DFT results

RPA@r2SCAN gives ordered Hf0.5Zr0.5GeAs (space group P4mm) (remark: doubtful: it includes the strain energy of another functional's geometry) an E_f of -0.73 eV/atom.

PET-OMat-S (machine-learned potential) predicts that WIr2Ni (space group P4/mmm) has an E_f of -0.14 eV/atom.